According to r2SCAN, Zn<sub>2</sub>MoO<sub>5</sub> (Immm, orthorhombic) has a ΔH<sub>f</sub> of -1.74 eV per atom.